Calculated properties

Formula, Space group, System, Theory, Remark, Result
TlIn₃SbBi₃, Amm2, "substitutional zinc impurity at the indium site (4-fold site), 16.7% Zn doping", PBE, -, density of states within about 0.4 eV of the Fermi level 0.436 states/eV per atom
Zr₄Ti₄N₅, P4̄m2, "substitutional lead impurity at the titanium site (site 1 of 2), 1/8 substitution", LDA, -, density of states within about 0.4 eV of the Fermi level 0.564 states/eV per atom
WTiSi2, P-6m2, "Ga substituting for Si, 25% Ga", PBE, -, density of states within about 0.4 eV of the Fermi level 0.594 states/eV per atom
titanium, Fm3̄m, -, r2SCAN, -, density of states within about 0.4 eV of the Fermi level 1.552 states/eV per atom
AuCuSn₂, R3, -, PBEsol, -, density of states within about 0.4 eV of the Fermi level 0.346 states/eV per atom
rutile iridium(IV) oxide, -, "substitutional chlorine impurity at the oxygen site, 1/16 substitution", PBE, -, density of states within about 0.4 eV of the Fermi level 0.477 states/eV per atom
SnGe₆Si, P3m1, -, PBEsol, -, density of states within about 0.4 eV of the Fermi level 0.091 states/eV per atom
Tc, Fm-3m, "Mo substituting for Tc, 1 in 27", PBE, -, density of states within about 0.4 eV of the Fermi level 1.072 states/eV per atom
TaNbC₂, P6̄m2, "substitutional boron impurity at the carbon site (next to 6 Ta), 1/16 substitution", PBE, -, density of states within about 0.4 eV of the Fermi level 0.245 states/eV per atom
HfZrTiN₃, C2, "substitutional carbon impurity at the nitrogen site (site 2 of 3), 1/15 substitution", r2SCAN, -, density of states within about 0.4 eV of the Fermi level 0.373 states/eV per atom
CsOs₂O₆, I4₁/amd, "substitutional hydrogen impurity at the oxygen site, 1/24 substitution", PBEsol, "doubtful: the average over energy may be far from the value at the Fermi level itself, and can even change the other way", density of states within about 0.4 eV of the Fermi level 0.543 states/eV per atom
ZrMoN₂, P6̄m2, -, PBE, -, density of states within about 0.4 eV of the Fermi level 0.472 states/eV per atom
HfTaNbC3, P3m1, -, LDA, -, density of states within about 0.4 eV of the Fermi level 0.294 states/eV per atom
CaHfNi2C2, P-4m2, "neutral Ca vacancy, 24-atom cell", LDA, -, density of states within about 0.4 eV of the Fermi level 0.518 states/eV per atom
KNa₄Ba, P6̄m2, "substitutional hafnium impurity at the sodium site (site 1 of 3), 4.17% Hf doping", PBE, -, density of states within about 0.4 eV of the Fermi level 0.763 states/eV per atom
bcc elemental iron, -, "nickel at a substitutional site, 1/32 substitution", r2SCAN, -, density of states within about 0.4 eV of the Fermi level 0.639 states/eV per atom; spin polarisation near the Fermi level -36.58 %; net spin moment of the cell 80.01 μB; largest spin moment on one atom 2.737 μB
Hf₅ZrN₆, P6̄m2, -, PBEsol, -, density of states within about 0.4 eV of the Fermi level 0.243 states/eV per atom; shear modulus (Hill average) 173.2 GPa; Young's modulus (Hill average) 431.3 GPa; elastic constant C11 547.5 GPa; elastic constant C12 155.4 GPa; elastic constant C13 140.1 GPa
TiAgAl₂, P4/mmm, -, PBEsol, -, density of states within about 0.4 eV of the Fermi level 0.512 states/eV per atom
Ca2Sc2CP2, P-6m2, "Ge substituting for P, 12.5% Ge", LDA, -, density of states within about 0.4 eV of the Fermi level 0.372 states/eV per atom
C15b Be₅Au, -, "substitutional silicon impurity at the beryllium site (6-fold site), 2.5% Si doping", WC, -, density of states within about 0.4 eV of the Fermi level 0.163 states/eV per atom
Ni₂Pd₂GeSi₃, Pm, -, PBEsol, -, density of states within about 0.4 eV of the Fermi level 0.292 states/eV per atom; energy of mixing from Ni4GeSi3 and Pd4GeSi3 in the Pm structure 42.76 meV/atom
CaZn2AsBi, P3m1, -, PBE, -, density of states within about 0.4 eV of the Fermi level 0.103 states/eV per atom
niobium hemicarbide, P3̄m1, "substitutional nitrogen impurity at the carbon site, biaxial ε_∥ = -1% on (0001), 11.1% N", r2SCAN, -, density of states within about 0.4 eV of the Fermi level 0.375 states/eV per atom
ZrSSe, P6₃mc, "substitutional antimony impurity at the sulfur site, 1/8 substitution", GFN1-xTB (tight binding), doubtful: it relaxed to a cell whose proportions differ from the given one's by over 8%, density of states within about 0.4 eV of the Fermi level 0.608 states/eV per atom
SnSi₂, C2/m, "substitutional arsenic impurity at the tin site (next to 1 Si and 3 Sn), 8.33% As doping", PBEsol, -, density of states within about 0.4 eV of the Fermi level 0.177 states/eV per atom
C15 ZrV2, Fd-3m, "Hf substituting for Zr, 1 in 8", SCAN, -, density of states within about 0.4 eV of the Fermi level 1.921 states/eV per atom
MgRhNi₂C, P4/mmm, -, PBEsol, -, density of states within about 0.4 eV of the Fermi level 0.556 states/eV per atom; highest zone-centre vibration of the computed cell 785.2 cm⁻¹
Ti4CN3, Pmmm, -, PBE, -, density of states within about 0.4 eV of the Fermi level 0.377 states/eV per atom
TaMoS2Te2, P-6m2, "Se substituting for S, 1 in 8", r2SCAN, -, density of states within about 0.4 eV of the Fermi level 0.447 states/eV per atom
hP12-WB2, P63/mmc, "P substituting for B (site 1 of 3), 1 in 32", PBEsol, -, density of states within about 0.4 eV of the Fermi level 0.275 states/eV per atom
MoReS2Se2, P1, "As substituting for S (site 4 of 4), 1 in 8", r2SCAN+rVV10, -, density of states within about 0.4 eV of the Fermi level 0.316 states/eV per atom
TaNb₄N₅, Amm2, "substitutional fluorine impurity at the nitrogen site (site 3 of 5), 10% F doping", PBEsol, -, density of states within about 0.4 eV of the Fermi level 0.187 states/eV per atom